DFT results

At the r2SCAN level, an O atom (bonded to 1 In and 2 Ga; 3.18 Å from the defect) at interstitial H (charge -1; as H on metal; nearest metals In at 1.9 Å, Zn at 1.9 Å, In at 2.3 Å, Ga at 3.1 Å and In at 3.3 Å) in underdense amorphous InGaZnO₄ of density 4.75 g/cm³ (remark: not checked against measurements; a learned potential made the glass; usually not the lowest form at this charge; includes a lasting rearrangement of the glass; without the cell's charged background, about 0.2 eV higher per unit of positive charge; with the core hole its sign may differ) shows an initial-state ΔBE(O 1s) vs. the O mean in the defect-free film of 0.18 eV and an initial-state chemical shift of the O 1s XPS binding energy from the same atom's defect-free value of -0.03 eV.
According to PBEsol, polar orthorhombic (space group No. 29) HfO₂ co-substituted with La (3.12% of cation sites) and Gd (3.12% of cation sites) plus compensating O-site vacancies (1.56% of O sites) (stress-free, one quasi-random Hf30LaGdO63 cell, uniform polarization reversal through the tetragonal structure) (remark: the same calculation in r2SCAN+rVV10 missed its lab check; the tetragonal structure is distorted; real films switch at far lower fields) has a homogeneous-switching coercive field from the path's steepest slope, forward of 16.4 MV/cm and an intrinsic coercive field from max. dE/dP along the path, backward switching of 12.1 MV/cm.
At the r²SCAN-D4//PBE0-D3(BJ) level, the gas-phase reaction SbH2(OtBu) → SbH + tBuOH (remark: not checked against measurements; the products need a change of spin) shows a single-step barrier height in enthalpy at 298 K of 177.1 kJ/mol.
According to PBE0-D3(BJ) on a saddle from the learned potential OrbMol-v2, the gas-phase oxidative addition NiCl2 + H2 → NiH2Cl2 (remark: not checked against measurements; DFT didn't confirm this saddle) has a transition-state electronic energy relative to the separated reactants (quintet path, step 1 of 2) of 492.4 kJ/mol and a transition-state electronic energy relative to the separated reactants (quintet path, step 2 of 2) of 388.5 kJ/mol.
According to B2GP-PLYP-D3(BJ)//ωB97X-D3(BJ), the gas-phase dissociative electron attachment e⁻ + MoO2Cl2(OH2) → MoOCl2(OH2)⁻ (as loosely held pieces) + O (remark: not checked against measurements) has a thermochemical reaction threshold ΔE(0 K) of 4.34 eV.
According to rev-vdW-DF2, Al(CH₃) adsorbed on the Al/Sc termination of Al₃Sc(111) has a total net Bader charge summed over the adsorbate atoms of 0.42 e, a work function shift on adsorption at 1 adsorbate per 1.16 nm² of -0.12 eV and a highest adsorbate normal-mode frequency (harmonic approximation) of 3024 cm^-1.
At the transition-state theory on r²SCAN+rVV10 level, the reaction O-[C4H12NSi]* + Hf(MeCp)2Me(OMe) → O-Hf(MeCp)2(OMe)* + [C4H12NSi]Me (Hf(MeCp)2Me(OMe) = methoxo(methyl)bis(methylcyclopentadienyl)hafnium) at a full inhibitor layer of bis(dimethylamino)dimethylsilane (bound by SiMe2(NMe2)2 + H* → SiC4H12N* + C2H7N; 2.1 per nm²) on amorphous SiO2 with 4.1 OH per nm² (1.45 nm² cell, gas at 10 Pa) (remark: not checked against measurements; a higher saddle may lie on the way; an unconfirmed saddle; one patch of a glass that a learned potential made; the slab has a lower form; with estimated vibrations) shows a log10 of the net turnover frequency in s⁻¹ at 150 °C, neglecting competing reactions of -26.0, a log10 of the net turnover frequency in s⁻¹ at 250 °C, neglecting competing reactions of -21.5 and a log10 of the net turnover frequency in s⁻¹ at 350 °C, neglecting competing reactions of -18.4.
According to r²SCAN-D4//ωB97X-D3(BJ), the vapor-phase ligand metathesis of SiH₂I₂ with SiH₃N(CH₃)₂ giving SiHI₂N(CH₃)₂ and SiH₄ (remark: not checked against measurements; part of the path wasn't followed, so the barrier may be higher) has an activation enthalpy ΔH‡ at 298 K for the singlet pathway from isolated reactants of 65.7 kJ/mol.
At the ωB97M-V/SMD//B3LYP-D4 level, the aqueous cleavage of the Ge-S bond of Ge(OH)3-SGeH3 (a cluster model of sulfur-passivated germanium) by HCl (3 further explicit waters, etchant at 1 mol/L, its parts already together, an alternative to the lowest path found, direct path with no adduct) (remark: this method missed its lab check) shows a Gibbs free energy barrier at 25 °C (largest rise from the reactants or any preceding minimum) of 79.3 kJ/mol.
At the r2SCAN level, zirconium-doped SnO₂ (P42/mnm) with [Zr_Sn] = 5.7×10²⁰ cm⁻³ (2.08% of that sublattice) (periodic array of neutral dopants, at the undoped r2SCAN lattice, no spin-orbit coupling) (remark: not checked against measurements) shows a ΔE_VBM (doped minus undoped, host cores aligned) of -0.002 eV, a valence-band-edge spectral weight after doping of 100 %, a Zr contribution to the valence band maximum of 0.0 %, a doping-induced conduction band edge shift (aligned at the host cores) of 0.091 eV, a band-unfolding weight of the CBM state of 96 % and a Zr share of the CB edge of 0.3 %.
According to r²SCAN on r²SCAN+rVV10 geometries, a surface O atom (bonded to Hf, and to Si of the adsorbate; accepting an H bond from O; 1.1 Å below the adsorbate-free surface's top heavy atom) beside reacted Si2Cl6 (split into Cl5Si2 (on O) and Cl (with no bond to the surface)) on a-HfO₂ functionalized with OH at 6.7 groups/nm² (coverage 0.84 per nm²) (remark: one small patch, and a learned potential made the glass; other products may be lower) has an O Bader charge (ground state) of -1.50 e and a Bader charge on O in the core-hole state, including the charge of the hole of -0.87 e.
According to PBE0-D3(BJ)//ωB97X-D3(BJ), cleavage of the RuH₂(CO)₂–CO bond in gas-phase RuH₂(CO)₃ (remark: not checked against measurements) has a BDE(0 K) of 1.70 eV.
According to r²SCAN-D4//ωB97X-D3(BJ), gaseous dmp (name: 3-dimethylaminopropyl radical) (remark: not checked against measurements) has a vertical ionization energy of 7.60 eV, an adiabatic IE with rearrangement upon ionization of 5.13 eV and a vertical electron detachment energy of the anion of 0.31 eV.
According to transition-state theory on r²SCAN+rVV10, RuO4 adsorbed on a full inhibitor layer of pyridine (bound by pyridine → C5H4N* + ½ H2; 4.5 per nm²) on bare TiN(100) (1.78 nm² cell) (remark: not checked against measurements; its electronic state is in doubt; the adsorbed precursor is ionized, so this holds only at about one per cell; with estimated vibrations) has an Arrhenius Ea for molecular desorption at 250 °C of 1.70 eV, a log10 of the desorption prefactor of the molecularly adsorbed species in s⁻¹ at 250 °C of 15.4, a common logarithm of k_des in s⁻¹ for the molecularly adsorbed species leaving intact at 150 °C of -4.9, a common logarithm of k_des in s⁻¹ for the molecularly adsorbed species leaving intact at 250 °C of -1.0 and a common logarithm of k_des in s⁻¹ for the molecularly adsorbed species leaving intact at 350 °C of 1.6.
At the r2SCAN level, one N atom replacing one O atom in amorphous In-Ga oxide (In:Ga atomic ratio 1:1) (at an O site originally bonded to Ga at 1.89 Å, Ga at 1.92 Å, In at 2.16 Å, Ga at 2.20 Å) (remark: a learned potential made the glass; not checked against measurements, and a related check on crystals missed; a single hole may be bound too weakly; one site in one model; includes a lasting rearrangement of the glass) shows an effective electron–electron correlation energy U of -0.13 eV.
At the binary-encounter-Bethe (BEB) theory on Hartree-Fock orbitals with an ωB97M-V threshold level, gaseous SiMe2(OH) (name: hydroxodimethylsilicon) (remark: not checked against measurements) shows a total ionisation cross section σ_ion for 50 eV electrons of 10.2 Å², a total ionisation cross section σ_ion for 70 eV electrons of 10.8 Å², a total ionisation cross section σ_ion for 100 eV electrons of 10.5 Å², a total ionisation cross section σ_ion for 200 eV electrons of 8.28 Å², a total ionisation cross section σ_ion for 500 eV electrons of 4.84 Å² and a total ionisation cross section σ_ion for 1000 eV electrons of 2.93 Å².
At the PBE0-D3(BJ)//ωB97X-D3(BJ) level, the gas-phase dissociation [Cu(iPr-amd)]2 → Cu(iPr-amd) + Cu(iPr-amd) (iPr-amd: N,N'-diisopropylacetamidinato) (remark: not checked against measurements) shows a BDE(0 K) of 4.29 eV.
According to HSE06 on r²SCAN geometries, an O atom (bonded to 2 In and 1 Ga; 2.57 Å from the defect) at interstitial H (charge +1; as a hydroxyl; nearest metals Zn at 2.4 Å, Ga at 2.5 Å, In at 2.7 Å, Zn at 2.8 Å and Ga at 3.1 Å) in In-Ga-Zn oxide (amorphous, 2:1:1 metal atomic ratio) (remark: such values missed their lab check; a learned potential made the glass) has a ¹⁷O C_Q of 3.57 MHz.
According to CCSD(T)//ωB97X-D3(BJ), the removal of one chlorine atom from an isolated NbOCl₂ molecule to leave NbOCl (remark: not checked against measurements; some of this molecule's thresholds have a large triples correction) has a BDE(0 K) of 4.91 eV.
According to r²SCAN+rVV10, the reaction Al-O + H2O → Al-OH + H-O of one molecule with one Al-O bond in glassy Zr₂Al₂O₇ (at one 2.08 Å bond picked as typical, with the attacked Al bonded to 5 O, and the leaving O to 2 Al and 2 Zr at angles of 91°, 94° and 109° to the bond, with the molecule beside it, before it reacts) (remark: a learned potential made the glass; other bonds change too) has a partial charge of the attacked aluminum from Bader analysis of 2.49 e, a leaving O Bader charge of -1.43 e, an atoms-in-molecules (AIM) net charge of the molecule's oxygen of -1.41 e and a Bader charge q(H) of the transferred atom of 0.64 e.
At the HSE06-D3(BJ)//r²SCAN+rVV10 level, the reaction BuPO3H2 → O2P(OH)Bu* + H* (by O-H scission; BuPO3H2 = butylphosphonic acid) on amorphous Ta₂O₅ with 4.7 OH per 100 Å² of surface (1.27 nm² cell) (remark: not checked against measurements; one patch of a glass that a learned potential made; the slab has a lower form) shows a ΔEr for forming the adsorbed products from the non-interacting reactants of -1.99 eV.
According to LAK on r²SCAN geometries, a Zn atom (bonded to 4 O at 1.94 to 2.04 Å) in amorphous gallium zinc oxide with an atomic Ga:Zn ratio of 1:2 (defect-free, quenched sample 1) (remark: such values missed their lab check; a learned potential made the glass) has a ⁶⁷Zn NQCC (C_Q) of 15.0 MHz.
At the RPBE//rev-vdW-DF2 level, SiCH₃* → CH₃* + Si* on Mo(110) already carrying 12.5 × 10¹⁴ C adatoms/cm² (1.12 nm² cell) (remark: the surface itself rearranges; the layer rearranges into a lower form than its reference; an adsorbed state may be short-lived; the layer has a lower arrangement that the search missed; the barrier may be too high, as the path starts above the reactants' lowest state; counts from the reactant's rearranged layer; the top may be too high, as its layer is in a higher form than the reactant's; may include a further rebuilding of the surface; the barrier may be too low, as DFT didn't follow the whole path) shows a reverse reaction barrier with respect to separately adsorbed products of 2.59 eV.
At the RPBE on r²SCAN geometries level, Cu at an Mo site in a-MoN (mean over sites) (remark: not checked against measurements; a learned potential made the glass) shows a substitution energy relative to bulk Cu and bulk Mo of 1.75 eV.